Calculated properties

Crystal	Functional	Remark	Segregation energy from the energetically most favorable site in bulk ruthenium (negative if exothermic) [eV]
Sb diffusing along the (10-12)[1-210] STGB of hcp Ru	r2SCAN	this method missed its lab check	-0.37